Simulation summary

Ba2H7Re (Cm, #8), (001) plane strained biaxially by +0.8%; r2SCAN; E_strain: 0.443 meV/atom; average in-plane stress (tensile positive): 0.616 GPa
As2BaO11Ta2 (R-3m, #166), (11-20)-plane biaxial strain: +2.4%, cell clamped out of plane; PBEsol; E_strain: 9.282 meV/atom; average in-plane stress (tensile positive): 3.768 GPa
PdTi5 (Cmmm, #65), +2% strain applied along the [100] axis; MACE-MPA-0 (machine-learned potential); E_strain: 1.641 meV/atom; uniaxial normal stress (compression negative): 1.635 GPa
Ga2GeTe (I-42d), +3% biaxial strain in the (001) plane, other dimensions held; optPBE-vdW; E_strain: 13.86 meV/atom; average in-plane stress (tensile positive): 2.491 GPa
half-Heusler TiIrAs (F-43m), -0.5% biaxial strain in the (001) plane; LDA; E_strain: 0.716 meV/atom; average in-plane stress (tensile positive): -1.120 GPa
AlCuNi (Cmcm, #63), (010) plane strained biaxially by -1.2%; PET-OMat-S (machine-learned potential); E_strain: 3.154 meV/atom; average in-plane stress (tensile positive): -3.583 GPa
In2N3Sc (P-3m1, #164), (0001) plane strained biaxially by -2.25%; SevenNet-0 (machine-learned potential); E_strain: 13.69 meV/atom; average in-plane stress (tensile positive): -7.961 GPa
CsPb2F5 (I4/mmm), -1.6% uniaxial strain along [100]; r2SCAN; E_strain: 1.169 meV/atom; uniaxial normal stress (compression negative): -1.207 GPa
Nb5S6Ta (P-31m, #162), (0001) plane strained biaxially by +2%; LDA (remark: doubtful); E_strain: 11.30 meV/atom
wurtzite GeSi, (0001) plane strained biaxially by -2.4%; MS1; E_strain: 19.30 meV/atom; average in-plane stress (tensile positive): -6.165 GPa
Al2GaN3 (P6_3mc, #186), (0001) plane strained biaxially by -1%; SCAN+rVV10; E_strain: 4.245 meV/atom; average in-plane stress (tensile positive): -5.358 GPa
NaYAs2O7 (C2), +1% uniaxial strain along [100]; PBEsol; E_strain: 0.361 meV/atom; uniaxial normal stress (compression negative): 0.801 GPa
O2Si (I-42d, #122), +1% strain applied along the [110] axis; PBEsol; E_strain: 0.225 meV/atom; uniaxial normal stress (compression negative): 0.476 GPa
Br2CoF2K2 (C2/m, #12), (001) plane strained biaxially by -1%; CHGNet 0.3.0 (machine-learned potential); E_strain: 0.434 meV/atom; average in-plane stress (tensile positive): -0.292 GPa
sphalerite (SZn), (110) plane strained biaxially by +1%; PBEsol; E_strain: 1.229 meV/atom; average in-plane stress (tensile positive): 1.444 GPa
BN (P-6m2), +1.5% uniaxial strain along [0001], other dimensions held; GFN1-xTB (tight binding); E_strain: 0.067 meV/atom; uniaxial normal stress (compression negative): 0.145 GPa